Formula  System  Theory  Result
reactant complex of the gas-phase protolysis MoH2(EtCp)2 + HCl → MoH(EtCp)2Cl + H2  spin singlet  ωB97X-D3(BJ)  ΔS with respect to the free reactants at 298 K and 1 bar -137.3 J/(mol K); sum of Hirshfeld charges on the atoms of the first reactant 0.09 e
reactant complex (RC) of the protolysis W(NH<sub>2</sub>)<sub>3</sub>Cl<sub>3</sub>(g) + NH<sub>3</sub>(g) → W(NH<sub>2</sub>)<sub>4</sub>Cl<sub>2</sub>(g) + HCl(g)  spin singlet  ωB97X-D3(BJ)  ΔS with respect to the free reactants at 298 K and 1 bar -147.4 J/(mol K); sum of Hirshfeld charges on the atoms of the first reactant -0.23 e
the product complex of the gas-phase ligand exchange Hf(N(CH3)2)3Cp + Al(CH3)3 → Hf(N(CH3)2)2(CH3)Cp + Al(N(CH3)2)(CH3)2  singlet  ωB97X-D3(BJ)  ΔS with respect to the free reactants at 298 K and 1 bar -257.3 J/(mol K); bond length d_N–Al of the additional bond between the two reacting species 1.93 angstrom; order of the additional nitrogen-aluminum bond between the two reacting species from Mayer analysis 0.60; sum of Hirshfeld charges on the atoms of the first reactant 0.31 e
reactant complex of the gas-phase abstraction Ti(CH3CH(CH3)O)4 + H → Ti(CH3CH(CH3)O)3(CH3C(CH3)O) + H2  in the doublet electronic state  ωB97X-D3(BJ)  ΔS with respect to the free reactants at 298 K and 1 bar -70.9 J/(mol K); sum of Hirshfeld charges on the atoms of the first reactant -0.03 e; net spin population (α − β) on the first reactant moiety 0.05
AlH<sub>2</sub>F···SiH<sub>3</sub>F product complex formed by gas-phase ligand exchange between AlHF<sub>2</sub> and SiH<sub>4</sub>  spin singlet  ωB97X-D3(BJ)  ΔS with respect to the free reactants at 298 K and 1 bar -130.4 J/(mol K); sum of Hirshfeld charges on the atoms of the first reactant -0.12 e
SnHCl···Al(CH<sub>3</sub>)<sub>2</sub>Cl product complex formed by gas-phase ligand exchange between SnCl<sub>2</sub> and AlH(CH<sub>3</sub>)<sub>2</sub>  spin singlet  ωB97X-D3(BJ)  ΔS with respect to the free reactants at 298 K and 1 bar -178.7 J/(mol K); bond length d_Cl–Al of the additional bond between the two reacting species 2.30 angstrom; order of the additional chlorine-aluminum bond between the two reacting species from Mayer analysis 0.62; sum of Hirshfeld charges on the atoms of the first reactant 0.08 e
reactant complex of the gas-phase protolysis TaH3Cp2 + CH3SH → TaH3(CH3S)Cp + CpH  spin singlet  ωB97X-D3(BJ)  ΔS with respect to the free reactants at 298 K and 1 bar -139.2 J/(mol K); sum of Hirshfeld charges on the atoms of the first reactant 0.00 e
reactant complex (RC) of the protolysis Ta(OH)<sub>2</sub>F<sub>3</sub>(g) + H<sub>2</sub>O(g) → Ta(OH)<sub>3</sub>F<sub>2</sub>(g) + HF(g)  spin singlet  ωB97X-D3(BJ)  ΔS with respect to the free reactants at 298 K and 1 bar -138.8 J/(mol K); sum of Hirshfeld charges on the atoms of the first reactant -0.24 e
product complex of the gas-phase abstraction Cu(iPr-amd) + O → Cu(CH3CH(CH3)NC(CH3)NC(CH3)CH3) + OH  triplet; iPr-amd: N,N'-diisopropylacetamidinate  ωB97X-D3(BJ)  ΔS with respect to the free reactants at 298 K and 1 bar -103.4 J/(mol K); bond length d_Cu–O of the additional bond between the two reacting species 1.78 angstrom; order of the additional copper-oxygen bond between the two reacting species from Mayer analysis 1.06; sum of Hirshfeld charges on the atoms of the first reactant 0.49 e; net spin population (α − β) on the first reactant moiety 1.85
product complex of the gas-phase ligand exchange PtF6 + SiH3N(CH3)2 → Pt(N(CH3)2)F5 + SiH3F  triplet multiplicity  ωB97X-D3(BJ)  ΔS with respect to the free reactants at 298 K and 1 bar -118.3 J/(mol K); sum of Hirshfeld charges on the atoms of the first reactant -0.52 e; net spin population (α − β) on the first reactant moiety 1.05
the reactant complex of the gas-phase ligand exchange BH(CH3)2 + AlH3 → BH2CH3 + AlH2(CH3)  singlet  ωB97X-D3(BJ)  ΔS with respect to the free reactants at 298 K and 1 bar -166.9 J/(mol K); bond length d_B–Al of the additional bond between the two reacting species 2.19 angstrom; order of the additional boron-aluminum bond between the two reacting species from Mayer analysis 0.37; bond length d_H–Al of the additional bond between the two reacting species 1.72 angstrom; order of the additional hydrogen-aluminum bond between the two reacting species from Mayer analysis 0.47; sum of Hirshfeld charges on the atoms of the first reactant -0.14 e
precursor complex for the gas-phase MoI<sub>4</sub> + SiH<sub>2</sub> → Mo(SiH<sub>2</sub>I)I<sub>3</sub> insertion  triplet multiplicity  ωB97X-D3(BJ)  ΔS with respect to the free reactants at 298 K and 1 bar -141.5 J/(mol K); bond length d_Mo–H of the additional bond between the two reacting species 1.89 angstrom; order of the additional molybdenum-hydrogen bond between the two reacting species from Mayer analysis 0.35; sum of Hirshfeld charges on the atoms of the first reactant 0.12 e; net spin population (α − β) on the first reactant moiety 1.97
intermediate in the gas-phase ligand-exchange reaction MoBr<sub>4</sub> + Al(CH<sub>3</sub>)<sub>3</sub> → Mo(CH<sub>3</sub>)Br<sub>3</sub> + Al(CH<sub>3</sub>)<sub>2</sub>Br  on the triplet surface, with both reactant-side and product-side bonds  ωB97X-D3(BJ) (ωB97X-V for some structures)  ΔS with respect to the free reactants at 298 K and 1 bar -183.0 J/(mol K)
an intermediate of the gas-phase ligand exchange Ta(N(CH3)2)5 + SiH2Cl2 → Ta(N(CH3)2)4Cl + SiH2ClN(CH3)2  singlet, with both the old and the new bonds  ωB97X-D3(BJ)  ΔS with respect to the free reactants at 298 K and 1 bar -223.5 J/(mol K); sum of Hirshfeld charges on the atoms of the first reactant 0.18 e
reactant complex of the gas-phase abstraction Rh(MeCp)(chd) + F → Rh(cyclo[C(CH2)CHCHCHCH])(chd) + HF  doublet; chd: 1,3-cyclohexadiene  ωB97X-D3(BJ)  ΔS with respect to the free reactants at 298 K and 1 bar -126.0 J/(mol K); bond length d_Rh–F of the additional bond between the two reacting species 2.12 angstrom; order of the additional rhodium-fluorine bond between the two reacting species from Mayer analysis 0.52; sum of Hirshfeld charges on the atoms of the first reactant 0.41 e; net spin population (α − β) on the first reactant moiety 0.88
the product complex of the gas-phase protolysis ZrF4 + HBr → ZrBrF3 + HF  singlet  ωB97X-D3(BJ)  ΔS with respect to the free reactants at 298 K and 1 bar -113.4 J/(mol K); sum of Hirshfeld charges on the atoms of the first reactant -0.03 e
the reactant complex of the gas-phase silylation IrCl3 + SiH2Cl2 → Ir(SiHCl2)Cl2 + HCl  triplet  ωB97X-D3(BJ)  ΔS with respect to the free reactants at 298 K and 1 bar -167.4 J/(mol K); bond length d_Ir–H of the additional bond between the two reacting species 1.61 angstrom; order of the additional iridium-hydrogen bond between the two reacting species from Mayer analysis 0.64; sum of Hirshfeld charges on the atoms of the first reactant -0.06 e; net spin population (α − β) on the first reactant moiety 2.02
reactant complex of the gas-phase abstraction Ni(Me-amd)2 + CH3 → Ni(CH3NC(CH3)NCH2)(Me-amd) + CH4  doublet; Me-amd: N,N'-dimethylacetamidinate  ωB97X-D3(BJ)  ΔS with respect to the free reactants at 298 K and 1 bar -156.1 J/(mol K); bond length d_Ni–C of the additional bond between the two reacting species 1.91 angstrom; order of the additional nickel-carbon bond between the two reacting species from Mayer analysis 0.93; sum of Hirshfeld charges on the atoms of the first reactant 0.02 e; net spin population (α − β) on the first reactant moiety 1.05
intermediate in the gas-phase ligand-exchange reaction ReCl<sub>5</sub> + AlI<sub>3</sub> → ReCl<sub>4</sub>I + AlClI<sub>2</sub>  on the triplet surface, with both reactant-side and product-side bonds  ωB97X-D3(BJ)  ΔS with respect to the free reactants at 298 K and 1 bar -170.7 J/(mol K); sum of Hirshfeld charges on the atoms of the first reactant 0.04 e; net spin population (α − β) on the first reactant moiety 1.96
reactant complex of the gas-phase abstraction Ir(EtCp)(CO)2 + H → Ir(cyclo[C(CHCH3)CHCHCHCH])(CO)2 + H2  in the doublet electronic state  ωB97X-D3(BJ)  ΔS with respect to the free reactants at 298 K and 1 bar -94.5 J/(mol K); bond length d_Ir–H of the additional bond between the two reacting species 1.59 angstrom; order of the additional iridium-hydrogen bond between the two reacting species from Mayer analysis 0.85; sum of Hirshfeld charges on the atoms of the first reactant 0.04 e; net spin population (α − β) on the first reactant moiety 1.00
reactant complex (RC) of the protolysis BCl<sub>3</sub>(g) + (CH<sub>3</sub>)<sub>3</sub>CNH<sub>2</sub>(g) → BCl<sub>2</sub>NHC(CH<sub>3</sub>)<sub>3</sub>(g) + HCl(g)  spin singlet  ωB97X-D3(BJ)  ΔS with respect to the free reactants at 298 K and 1 bar -174.0 J/(mol K); sum of Hirshfeld charges on the atoms of the first reactant -0.41 e
reactant complex of the gas-phase abstraction Nb((CH3)3CN)(N(CH3)2)3 + CH3 → Nb(CH3C(CH2)(CH3)N)(N(CH3)2)3 + CH4  in the doublet electronic state  ωB97X-D3(BJ)  ΔS with respect to the free reactants at 298 K and 1 bar -92.0 J/(mol K); sum of Hirshfeld charges on the atoms of the first reactant 0.00 e; net spin population (α − β) on the first reactant moiety 0.03
reactant complex of the gas-phase oxidative addition CuCp + CH3CH2I → Cu(C2H5)CpI  spin singlet  ωB97X-D3(BJ)  ΔS with respect to the free reactants at 298 K and 1 bar -140.2 J/(mol K); sum of Hirshfeld charges on the atoms of the first reactant -0.17 e
the reactant complex of the gas-phase ligand exchange PtF6 + SiH2Cl2 → PtClF5 + SiH2ClF  triplet  ωB97X-D3(BJ)  ΔS with respect to the free reactants at 298 K and 1 bar -127.8 J/(mol K); sum of Hirshfeld charges on the atoms of the first reactant -0.30 e; net spin population (α − β) on the first reactant moiety 1.00
intermediate in the gas-phase ligand-exchange reaction TaHI<sub>4</sub> + AlH<sub>3</sub> → TaH<sub>2</sub>I<sub>3</sub> + AlH<sub>2</sub>I  spin multiplicity 1, containing both the breaking and the forming bonds  ωB97X-D3(BJ)  ΔS with respect to the free reactants at 298 K and 1 bar -146.1 J/(mol K); bond length d_Ta–Al of the additional bond between the two reacting species 3.01 angstrom; order of the additional tantalum-aluminum bond between the two reacting species from Mayer analysis 0.30; sum of Hirshfeld charges on the atoms of the first reactant 0.11 e
entrance-channel complex of the gas-phase Ru(CH<sub>2</sub>CHCH<sub>2</sub>)<sub>2</sub> + HCl → RuH(CH<sub>2</sub>CHCH<sub>2</sub>)<sub>2</sub>Cl oxidative addition  spin singlet  ωB97X-D3(BJ)  ΔS with respect to the free reactants at 298 K and 1 bar -132.6 J/(mol K); sum of Hirshfeld charges on the atoms of the first reactant -0.17 e
intermediate in the gas-phase ligand-exchange reaction PtF<sub>6</sub> + BCl<sub>3</sub> → PtClF<sub>5</sub> + BCl<sub>2</sub>F  triplet, whose only reacting bonds are the old Pt-F and the new B-F  ωB97X-D3(BJ)  ΔS with respect to the free reactants at 298 K and 1 bar -124.2 J/(mol K); bond length d_F–B of the additional bond between the two reacting species 1.57 angstrom; order of the additional fluorine-boron bond between the two reacting species from Mayer analysis 0.68; sum of Hirshfeld charges on the atoms of the first reactant 0.05 e; net spin population (α − β) on the first reactant moiety 1.00
intermediate of the gas-phase protolysis Pt(MeCp)(CH3)3 + HBr → Pt(MeCp)(CH3)2Br + CH4  singlet state, with the old Pt-C and the new H-C as its only reacting bonds  ωB97X-D3(BJ)  ΔS with respect to the free reactants at 298 K and 1 bar -142.8 J/(mol K); bond length d_Pt–H of the additional bond between the two reacting species 1.90 angstrom; order of the additional platinum-hydrogen bond between the two reacting species from Mayer analysis 0.20; sum of Hirshfeld charges on the atoms of the first reactant 0.61 e
intermediate of the gas-phase ligand exchange Rh(C2H4)2(acac) + SiH3N(CH3)2 → Rh(N(CH3)2)(C2H4)2 + SiH3OC(CH3)(CHC(CH3)(O))  singlet, with both the old and the new bonds; acac: acetylacetonate  ωB97X-D3(BJ)  ΔS with respect to the free reactants at 298 K and 1 bar -213.4 J/(mol K); sum of Hirshfeld charges on the atoms of the first reactant 0.22 e
precursor complex for gas-phase protolysis, WO<sub>2</sub>Cl<sub>2</sub> + CH<sub>3</sub>CH(CH<sub>3</sub>)OH → WO<sub>2</sub>(CH<sub>3</sub>CH(CH<sub>3</sub>)O)Cl + HCl  spin singlet  ωB97X-D3(BJ)  ΔS with respect to the free reactants at 298 K and 1 bar -177.0 J/(mol K); sum of Hirshfeld charges on the atoms of the first reactant -0.27 e
intermediate in the gas-phase ligand-exchange reaction MoH(O)<sub>2</sub>Cl + BH<sub>3</sub> → MoH<sub>2</sub>(O)<sub>2</sub> + BH<sub>2</sub>Cl  singlet, whose only reacting bonds are the old Mo-Cl and the new Mo-H, off the path  ωB97X-D3(BJ)  ΔS with respect to the free reactants at 298 K and 1 bar -131.7 J/(mol K); bond length d_O–B of the additional bond between the two reacting species 1.35 angstrom; order of the additional oxygen-boron bond between the two reacting species from Mayer analysis 1.15; sum of Hirshfeld charges on the atoms of the first reactant -0.06 e
the reactant complex of the gas-phase ligand exchange InHCl2 + BH3 → InH2Cl + BH2Cl  singlet  ωB97X-D3(BJ)  ΔS with respect to the free reactants at 298 K and 1 bar -142.2 J/(mol K); bond length d_In–B of the additional bond between the two reacting species 2.32 angstrom; order of the additional indium-boron bond between the two reacting species from Mayer analysis 0.40; bond length d_H–B of the additional bond between the two reacting species 1.29 angstrom; order of the additional hydrogen-boron bond between the two reacting species from Mayer analysis 0.59; sum of Hirshfeld charges on the atoms of the first reactant 0.20 e